Computed values

1. orthorhombic O9P2Pu2 in C2221, no. 20: r2SCAN+U closest P–O contact distance 1.51 Å, closest Pu–O contact distance 2.07 Å
2. Pt2AgIn4 in R-3m: r2SCAN closest Pt–In contact distance 2.73 Å, closest Pt–Ag contact distance 2.77 Å
3. monoclinic FeLa3Si3 in C2/m, no. 12: r2SCAN closest Fe–Si contact distance 2.42 Å, minimum Si–Si interatomic distance 2.46 Å, closest La–Si contact distance 3.00 Å
4. tetragonal ZCTC (CdZn(SCN)4) in I-4, no. 82: r2SCAN closest C–N contact distance 1.16 Å, closest C–S contact distance 1.64 Å, closest Zn–N contact distance 1.95 Å, closest Cd–S contact distance 2.58 Å
5. tetragonal AuIn2Sc3 in P4/mmm, no. 123: r2SCAN closest Sc–Au contact distance 2.91 Å, closest Sc–In contact distance 3.11 Å
6. La3Ni4 in Cmcm: r2SCAN minimum Ni–Ni interatomic distance 2.47 Å, closest La–Ni contact distance 2.72 Å
7. cubic CuInIrSc in F-43m, no. 216: r2SCAN closest Ir–In contact distance 2.78 Å, closest Sc–Cu contact distance 2.78 Å
8. RaCo(SO4)2 in P-1: r2SCAN+U closest S–O contact distance 1.45 Å, closest Co–O contact distance 2.04 Å, closest Ra–O contact distance 2.82 Å
9. orthorhombic Ca3P3Pd2 in Cmcm, no. 63: r2SCAN minimum P–P interatomic distance 2.21 Å, closest Pd–P contact distance 2.39 Å, closest Ca–P contact distance 2.93 Å
10. tetragonal IrMn3 in P4/mmm, no. 123: r2SCAN closest Mn–Ir contact distance 2.68 Å, minimum Mn–Mn interatomic distance 2.68 Å
11. monoclinic AgPPt3 in C2/m, no. 12: r2SCAN closest Pt–P contact distance 2.26 Å, minimum Ag–Ag interatomic distance 2.83 Å
12. monoclinic Se3V in P21/m, no. 11: r2SCAN+rVV10 minimum Se–Se interatomic distance 2.34 Å, closest V–Se contact distance 2.51 Å
13. monoclinic C2H9N2O5PTi in P21/c, no. 14: r2SCAN+U+rVV10 closest N–H contact distance 1.02 Å, closest H–C contact distance 1.09 Å, closest P–O contact distance 1.53 Å, closest Ti–O contact distance 1.76 Å
14. Ti6Zn5Al in Cmmm: r2SCAN closest Ti–Zn contact distance 2.69 Å, closest Ti–Al contact distance 2.73 Å
15. Dy3Ru4Al12 in P63/mmc: r2SCAN closest Ru–Al contact distance 2.38 Å, closest Dy–Al contact distance 2.94 Å
16. tetragonal MnNb2Pd in P4/mmm, no. 123: r2SCAN closest Nb–Mn contact distance 2.81 Å, minimum Pd–Pd interatomic distance 2.83 Å